Crystal; Symmetry; Method; net magnetization [μ_B/atom]
Zr3TiN; P21/m; r2SCAN meta-GGA; 0.00